First-principles data

Mo<sub>2</sub>V<sub>3</sub>Nb<sub>2</sub> [R-3m] | r2SCAN | resistivity times mean free path along worst axis: 11.0 ×10⁻¹⁶ Ω m²
Ga<sub>2</sub>Nb<sub>3</sub>HfC<sub>2</sub> [P3m1] | r2SCAN | resistivity times mean free path along worst axis: 28.1 ×10⁻¹⁶ Ω m²
InAu<sub>6</sub>Mg<sub>5</sub> [Immm] | r2SCAN | resistivity times mean free path along worst axis: 13.9 ×10⁻¹⁶ Ω m²
Mn<sub>2</sub>PbRbI<sub>8</sub> [P-3] | r²SCAN+U+rVV10 | resistivity times mean free path along worst axis: 250 ×10⁻¹⁶ Ω m² | spin polarisation of current: 100 %
Y<sub>2</sub>GeP [Cmcm] | r2SCAN | resistivity times mean free path along worst axis: 50.9 ×10⁻¹⁶ Ω m²
Y<sub>8</sub>AsTe<sub>4</sub>S<sub>3</sub> [R-3m] | r²SCAN+rVV10 | resistivity times mean free path along worst axis: 87.0 ×10⁻¹⁶ Ω m²
AuAg<sub>3</sub> [I4/mmm] | r2SCAN | resistivity times mean free path along worst axis: 9.83 ×10⁻¹⁶ Ω m²
PtRh<sub>3</sub>W [P-1] | r2SCAN | resistivity times mean free path along worst axis: 12.7 ×10⁻¹⁶ Ω m²